| Compound | Space group | Theory | Shear modulus G [GPa] | Modulus of elasticity in tension [GPa] | expt. |
|---|---|---|---|---|---|
| AlAs | - | r²SCAN | 45 | 113 | shear modulus 42.4 GPa, Young's modulus 116 GPa |
| ordered W0.25Mo0.75Se2 | P-6m2 | r²SCAN+rVV10 | 36 | 86 | - |